Computed values

| Crystal | Case | Functional | Remark | C_Q(¹⁷O) [MHz] |
|---|---|---|---|---|
| amorphous In-Ga-Zn-O (In:Ga:Zn = 2:1:2) | O atom (bonded to 1 In, 1 Ga and 2 Zn at 1.83 to 2.26 Å), pristine structure from quench run 2 | LAK on r2SCAN geometries | such values missed their lab check; a learned potential made the glass | -1.30 |